First-principles data

formula & system & method & remark & electrostatic potential step (vacuum above minus below) [V] \\
\hline
monolayer GaSe-type AlSe on a polar monolayer of CuInP2Se6 & √3×√3 on 1×1 cells, rotated by 30°, the polar layer strained to fit, the polar layer's dipole towards GaSe-type AlSe, which lies on its side with the Cu & optB86b-vdW & not checked against measurements & 0.317 \\